Simulation summary

compound, space group, functional, remark, heat of formation [eV atom⁻¹], lab value
In2GaAl2As5, C2/m, PET-MAD-S 1.6 (machine-learned potential), -, -0.15, -
CuAg₂Co, P3m1, SOGGA, doubtful: it includes the strain energy of another functional's geometry, 0.21, -
LaMg₈, I4/mmm, SevenNet-0 (machine-learned potential), doubtful: it relaxed to a cell whose proportions differ from the given one's by over 8%, -0.01, -
AuNiTaTi, P4mm, PBEsol, -, -0.35, -
Sr₃STeSe, P2/m, SevenNet-0 (machine-learned potential), -, -1.96, -
Al₂W₃Ti₃C₄, P3m1, optB88-vdW, doubtful: it includes the strain energy of another functional's geometry, -0.49, -
Al₂Pt₃Ca, P6/mmm, PET-OMat-S (machine-learned potential), -, -1.04, -
Ni₄AuZr, F4̄3m, r²SCAN, -, -0.44, -
beta′-MoO₃, -, vdW-DF2, doubtful: it includes the strain energy of another functional's geometry, -2.20, "MoO3 (orthorhombic MoO3 type, Pnma): formation enthalpy -180.3 kcal/mol (298 K)"
AlFe₅V₄, P4/mmm, r²SCAN, doubtful, -0.10, -
IrV₈, I4/mmm, PET-OMAD-S (machine-learned potential), -, -0.23, -
Zn₂Au₂PdNi₃, Fmmm, SevenNet-l3i5 (machine-learned potential), -, -0.16, -
AlPtSr₂, R3m, PBEsol, -, -0.62, -
Ni₆Co₆W₂NbTa, Imm2, PBEsol, -, -0.22, -
Nb₂Ta₃Te₄, Cm, MS1, doubtful: it includes the strain energy of another functional's geometry, -0.26, -
Co2NiAl, I-4m2, LDA, -, -0.30, -
Bi₃SbV₄O₁₆, P2, r²SCAN, -, -2.12, -
NiPt₄Fe₄, I4/mmm, LDA, doubtful: it includes the strain energy of another functional's geometry, -0.08, -
Zn₂Cd₂Se₃Te, C2, r²SCAN, -, -0.73, -
Au₃CuEu₂Ge₄, C222, SevenNet-l3i5 (machine-learned potential), -, -0.49, -
Hf₃Co₂Si₄, C2/m, r²SCAN, -, -0.73, -
K2MgZrSe4, P2/m, PET-MAD-S 1.6 (machine-learned potential), -, -1.58, -
Co₃ZrHf₂, P4/mmm, PBEsol, -, -0.36, -
AgLaSeTe, R3̄m, PBEsol, -, -1.16, -